First-principles data

H/Si(001)-(2×1), H-covered everywhere but the reaction site, reaction SiCl4(g) → SiCl3* + Cl* (dissociative adsorption) at neighbouring atoms of two dimers in one row (bare Ge and bare Ge), slab model with a 2.36 nm² lateral cell | transition-state theory on r2SCAN+rVV10 (remark: this method missed its lab check on barriers; a barrierless path may exist) | log10 of the rate constant of crossing the barrier in s⁻¹ (from the adsorbed state, 800 °C) 10.4 | log10 of the rate constant of crossing the barrier in s⁻¹ (from the adsorbed state, 1000 °C) 10.7
HBr-adsorbed Si(100) (θ = 6.8 HBr/nm², clean starting surface: p(2×2), buckled dimers), removal of one surface atom as SiHBr2(g), periodic surface cell, 1.18 nm² in area | r2SCAN+rVV10 (remark: not checked against measurements; a rebuilt layer, which a real surface needn't reach; an upper bound) | removal energy (at the easiest site found, with any ligands taken from the surface) 2.95 eV
monolayer MoSe₂ with an adsorbed Ru_5 cluster, lowest-energy structure found, unreacted with the surface | r2SCAN+rVV10 (remark: this method missed its lab check) | binding energy per atom against isolated adatoms (positive if bound) 1.30 eV | energy to detach one atom as an isolated adatom 1.86 eV | energy per atom relative to the bulk metal 2.92 eV | binding energy per atom against free atoms (positive if bound) 3.75 eV
bare NiAl (110) substrate, C atom (bonded to H, C and S, and to Al of the surface; one of 2 alike) of intact adsorbed thiophene, adsorption density 1.08 nm⁻² | r2SCAN on r2SCAN+rVV10 geometries | Bader charge of C (ground state) -0.60 e | Bader charge of C (with the core hole, counting its charge) -1.26 e | adsorbate's gain of Bader electrons with the core hole (which overstates the charge transfer) 0.71
neutral loss of SiH₃ on electron ionization of gaseous B(SiH₃)₃ (products: B(SiH₃)₂⁺ + SiH₃ + 2 e⁻) | PBE0-D3(BJ)//ωB97X-D3(BJ) (remark: not checked against measurements) | thermochemical threshold energy at 0 K 10.77 eV
Ir in Fm-3m, free-standing 1.78 nm thick (111) film, 8 atomic layers, with 7.8 O atoms/nm² adsorbed in an ordered layer on the top face, 300 K, current along [1-21] | RPBE on rescaled r2SCAN geometries (remark: not checked against measurements) | ballistic conductance per width 32.6 G₀/nm | ballistic conductance per cross-sectional area 1.41 ×10¹⁵ S/m² | ratio to the bulk's ballistic conductance per area 0.712 | ratio to the bulk's conductivity (at the same constant relaxation time) 0.525 | ratio to the clean film's ballistic conductance (along the same crystal direction) 0.858
removal of one hydrogen atom from an isolated OCH₃ molecule to leave HCHO, parent molecule: methoxy radical | B2GP-PLYP-D3(BJ)//ωB97X-D3(BJ) (remark: not checked against measurements) | bond dissociation energy at 0 K 0.85 eV
the aqueous equilibrium [TiO(C3H2O4)(H2O)3] ⇌ [Ti(C3H2O4)(OH)3(H2O)]⁻ + H⁺, ligand, in any protonation state: malonate | r2SCAN-D4/SMD//B3LYP-D4 with 12 explicit outer waters (remark: the same calculation in ωB97M-V/SMD missed its lab check; the method's mean absolute error on like measurements is 2.6 log units) | pKa at 25 °C 1.0
OSG network (SiCOH) of composition Si₃₂C₁₆O₄₈H₃₂ whose bridging units are 25% CH₂, one N2 molecule, transition state with closest guest–host pair N···O at 2.69 Å, in one cell's bottleneck, bounded by a ring of 7 Si plus 7 O and centred 2.47 Å from the nearest atom of the glass without the guest | r2SCAN+rVV10 (remark: the glass is a bond-switching model) | Bader charge of the molecule -0.01 e | bond length in the molecule 1.112 Å | largest displacement of an atom of the glass 0.25 Å | strain energy of the glass 0.20 eV
surface reaction NbF₅* + SiI₃* ⟶ NbF₄* + SiFI₃* on the Si-terminated NbSi₂(101̄2) slab | RPBE//rev-vdW-DF2 (remark: this method puts whole depositions too far uphill) | reaction energy (each species adsorbed separately) -0.46 eV
H₃O⁺-mediated In–N bond hydrolysis in InCl₂(H₂O)–NH₂ (InN cluster model) in aqueous solution, reactants plus 3 explicit H2O, etchant conc. 1 M, hydrolysis route | LC-ωPBE-D3(BJ)/SMD//B3LYP-D4 (remark: this method missed its lab check; includes the metal's uptake of water; the metal may hold too few waters) | Gibbs energy of the reactant complex relative to the separated reactants (25 °C) -30.1 kJ/mol | Gibbs energy of the transition state relative to the separated reactants (In-N breaks and H transfer, 25 °C) 33.4 kJ/mol | Gibbs energy of the product complex relative to the separated reactants (25 °C) -8.1 kJ/mol
W(110) (clean surface), Cl atom (in Cl3MoO; bonded to Mo, and to 3 W of the surface) of the adsorbed product of the step MoOCl4 → MoOCl3* + Cl*, adsorption density 0.88 nm⁻² | r2SCAN ΔSCF on r2SCAN+rVV10 geometries (remark: not checked against measurements; not fully relaxed in its magnetic state; the product may have lower forms) | core-level Cl 2p3/2 binding-energy shift (relative to Cl bonded to Mo in gaseous MoOCl4, after adding the adsorbate-free surface's work function) -1.25 eV | initial-state part of the Cl 2p3/2 shift (relative to Cl bonded to Mo in gaseous MoOCl4, after adding the adsorbate-free surface's work function) 1.17 eV | final-state (screening) part of the Cl 2p3/2 shift (relative to Cl bonded to Mo in gaseous MoOCl4, after adding the adsorbate-free surface's work function) -2.42 eV
hydrogen-covered Si₀.₇₅Ge₀.₂₅ (001) surface with 2×1 periodicity, apart from the reaction site, reaction Cl* + H* → HCl(g) (recombinative desorption) at neighbouring atoms of two dimers in one row (Si-Cl and Si-H), slab model with a 2.41 nm² lateral cell | transition-state theory on r2SCAN+rVV10 (remark: this method missed its lab check on barriers; a lower path may exist; one random arrangement of the alloy; the saddle may be that of another motion) | log10 of the rate constant of crossing the barrier in s⁻¹ (400 °C) -9.4 | log10 of the rate constant of crossing the barrier in s⁻¹ (600 °C) -3.8 | log10 of the rate constant of crossing the barrier in s⁻¹ (800 °C) -0.3 | log10 of the rate constant of crossing the barrier in s⁻¹ (1000 °C) 2.0
anatase (titania), copper-for-titanium substitution (Cu_{Ti}), charge +1, spin 2, about Cs symmetry, nucleus: O with 2 Ti at 1.89 to 1.96 Å and 1 Cu at 1.95 Å, 1.95 Å from the atom with the most spin, mean of 2 alike | HSE (remark: a lower, rearranged state exists) | isotropic ¹⁷O hyperfine coupling a -19.5 MHz | axial ¹⁷O hyperfine coupling b (A∥ = a + 2b) -5.73 MHz | quadrupole coupling eQVzz/h of ¹⁷O -3.96 MHz | field-gradient asymmetry η 0.21 | net spin on the atom (in its Voronoi cell) 0.153 electrons | net s spin on the atom (in its PAW sphere) 0.010 electrons
adsorbed Cu 5-mer on O-modified Mo(110) (2×1 adlayer, θ = 1/2, threefold-coordinated sites), lowest-energy structure found, unreacted with the surface | GGA-PBEsol (remark: the same calculation in r2SCAN+rVV10 missed its lab check; a larger cell may hold a lower, longer shape) | binding energy per atom against isolated adatoms (positive if bound) 0.25 eV | energy to detach one atom as an isolated adatom 0.25 eV | energy per atom relative to the bulk metal 0.81 eV | binding energy per atom against free atoms (positive if bound) 3.26 eV
near-interface V_N, Si₃N₄ on the polar faces of Al₀.₂₅Ga₀.₇₅N, depth 5.3 Å in a-Si₃N₄ from interface 2 with the N face (0001̄) of Al₀.₂₅Ga₀.₇₅N, site with 3 Si neighbours | HSE (remark: one site in one model; a metastable level; includes a wider rearrangement of the stack; this method missed its lab check) | transition level above valence band of Al0.25Ga0.75N (+2/+1) 1.82 eV | transition level below conduction band of Al0.25Ga0.75N (+2/+1) 1.90 eV | transition level above valence band of amorphous Si3N4 (+2/+1) 1.12 eV | transition level below conduction band of amorphous Si3N4 (+2/+1) 3.32 eV
a 3-atom Rh cluster on monolayer 1T-PtSe2, lowest form found, unreacted with the surface | r2SCAN+rVV10 (remark: this method missed its lab check; rests on an intact structure that is metastable against reacting with the surface; the flat form isn't level) | binding energy per atom against isolated adatoms (positive if bound) 0.46 eV | energy to detach one atom as an isolated adatom 0.91 eV | energy per atom relative to the bulk metal 2.39 eV | binding energy per atom against free atoms (positive if bound) 3.40 eV
the fcc Cu(111) / 6.8 Cl atoms per nm² / hcp Ru(0001) junction, listed from the bottom up, matched at 13:12 surface cells, strained by up to 1.4%, each crystal's close-packed rows turned from the last one's by 16° | GGA-PBEsol (remark: the same calculation in r2SCAN missed its lab check; an idealized interface) | work of separation (at the weakest cut) 0.91 J/m²
aqueous cleavage of the Si-N bond of SiCl(OH)2-NHSiH3 (a cluster model of nitride with leftover Cl) by water, associative pathway in pure water, 3 extra explicit H2O | LC-ωPBE-D3(BJ)/SMD//B3LYP-D4 (remark: this method missed its lab check) | Gibbs energy of the reactant complex relative to the separated reactants (25 °C) 10.1 kJ/mol | Gibbs energy of the first transition state relative to the separated reactants (Si-O forms, 25 °C) 46.5 kJ/mol | Gibbs energy of the first intermediate relative to the separated reactants (adduct, 25 °C) 29.5 kJ/mol | Gibbs energy of the second intermediate relative to the separated reactants (adduct, 25 °C) 59.3 kJ/mol | Gibbs energy of the third intermediate relative to the separated reactants (adduct, 25 °C) -6.6 kJ/mol | Gibbs energy of the fourth transition state relative to the separated reactants (Si-N breaks, 25 °C) 13.1 kJ/mol
replacement of H₂O in [SnF₂(H₂O)] by F⁻ to form [SnF₃]⁻ in aqueous solution | ωB97M-V/SMD//B3LYP-D4 with no outer waters (remark: this method missed its lab check; the method's mean absolute error on like measurements is 8.1 log units) | log10 of the binding constant at 25 °C 16.7 | standard Gibbs energy of reaction at 25 °C -95.2 kJ/mol
short-circuited Cu/o-ZrO₂/Cu heterostructure (polar Pca2_1 phase, all layers (111)-oriented), thickness 6 cation planes, fcc-Cu strained in plane to the ferroelectric, atomically sharp interfaces, monodomain, polarization with respect to the cubic fluorite phase | RPBE on r2SCAN+rVV10 geometries (remark: the same calculation in HSE06 missed its lab check; the electrode is strained by up to 5.3%) | electron barrier (interface that the polarization points away from) 1.30 eV | electron barrier (interface that the polarization points toward) 1.18 eV | hole barrier (interface that the polarization points away from) 2.63 eV | hole barrier (interface that the polarization points toward) 2.76 eV
the reaction Ta(NH3)Br3* → TaBr3* + NH3* on N-terminated ε-TaN(10-11) | optB88-vdW//rev-vdW-DF2 (remark: this method puts whole depositions too far uphill) | reaction energy (each species adsorbed separately) -0.47 eV
amorphous SiO2 with 4.1 OH per nm², tris(dimethylamino)silane adsorbed on a full inhibitor layer of (dimethylamino)trimethylsilane (bound by SiMe3(NMe2) + H* → SiC3H9* + C2H7N; 2.8 per nm²), less one molecule per cell,, 1.45 nm² cell | transition-state theory on r2SCAN+rVV10 (remark: not checked against measurements; one patch of a glass that a learned potential made; the slab has a lower form; with estimated vibrations) | Arrhenius activation energy of molecular desorption (250 °C) 0.59 eV | log10 of the prefactor of molecular desorption in s⁻¹ (250 °C) 18.3 | log10 of the rate constant of molecular desorption in s⁻¹ (150 °C) 11.3 | log10 of the rate constant of molecular desorption in s⁻¹ (250 °C) 12.7
entrance-channel complex of the gas-phase TiBr₄ + SiCl₃ → TiBr₃ + SiBrCl₃ abstraction, doublet state | ωB97X-D3(BJ) | entropy at 298 K and 1 bar relative to the separated reactants -171.4 J/(mol K) | Ti-Si distance (additional bond between the two reactants) 2.82 Å | Ti-Si Mayer bond order (additional bond between the two reactants) 0.39 | total Hirshfeld charge on the first reactant's atoms -0.01 e | net spin population on the first reactant's atoms 0.50
GaN (wurtzite), In content 8.33% of cation sites, (0001) film, -3% epitaxial strain, one Ga₄₄In₄N₄₈ SQS supercell | r2SCAN+rVV10 | density 6.543 g/cm³ | effective polar phonon frequency (perpendicular to c) 584 cm-1 | effective polar phonon frequency (along c) 558 cm-1
removal of one hydrogen atom from an isolated HN₃ molecule to leave NNN, parent molecule: hydrazoic acid | ωB97M-V//ωB97X-D3(BJ) (remark: not checked against measurements) | bond dissociation energy at 0 K 3.78 eV
amorphous phase of In-Ga-Zn-O with 1:1:4 cation stoichiometry, Zn atom (with a share of the trapped electrons; neighbours O at 1.96 and 1.97 Å; nearest metal Zn at 2.42 Å; 1.66 Å from the defect) at an O vacancy holding one H (charge -1; as H on metal; the missing O was bonded to 4 Zn; nearest metals Zn at 1.5 Å, Zn at 1.7 Å, In at 2.1 Å, Zn at 2.7 Å and Zn at 3.3 Å) | r2SCAN ΔSCF (remark: not checked against measurements; a learned potential made the glass; it may ionize in a larger cell; metals trap two of the electrons, and in HSE06 such forms are almost never as stable as charge +1; without the cell's charged background, about 0.2 eV higher per unit of positive charge) | core-level Zn 2p binding-energy shift (relative to its element's mean in the defect-free film) -0.18 eV
an isolated pair of neutral As and Y atoms, lowest electronic state found, head-on collision, by centre-of-mass energy | scalar-relativistic MP2 (remark: not checked against measurements) | distance of closest approach (at 3000 eV) 0.4368 Å
C-adsorbed RuSi(110) (CsCl-type, mixed Ru/Si termination), slab area 0.97 × 10⁻¹⁴ cm² per cell | r2SCAN+rVV10//rev-vdW-DF2 (remark: not checked against measurements; the surface itself rearranges; at best metastable in rev-vdW-DF2) | mean formation energy per adsorbate (14.4 per nm², against CH4(g) and H2(g)) 2.96 eV
tantalum metal (Ta) in Im3̄m, isolated [100] nanowire with a diameter of 1.06 nm, made, 16 atoms per unit cell, T = 300 K, transport along the wire axis | PBEsol + non-self-consistent spin-orbit coupling on rescaled r2SCAN geometries (remark: not checked against measurements; run without spin, though it may be magnetic) | ballistic conductance 12.6 G₀ | ballistic conductance per cross-sectional area 1.13 ×10¹⁵ S/m² | ratio to the bulk's ballistic conductance per area 0.605 | ratio to the bulk's conductivity (at the same constant relaxation time) 0.414
disilicon dinitride oxide (Si₂N₂O) in Cmc2₁, oxygen vacancy defect (v_{O}), net magnetization 0 μB (q = 0), 1 μB (q = -1) | r²SCAN | mass-weighted displacement ΔQ between the charge states (0/-1) 1.40 amu^½ Å | largest displacement of an atom between the charge states (0/-1) 0.17 Å
gas-phase reaction PH2(OSiMe3) → PH2 + OSiMe3 | PBE0-D3(BJ) | P-O distance to the leaving ligand in the reactant 1.630 Å | total Wiberg-Mayer bond order to the leaving ligand 0.85 | relaxed force constant of the bond that breaks 443 N/m | Bader charge on the leaving ligand in the reactant -0.76 e | electronic dissociation energy to unrelaxed fragments 387 kJ/mol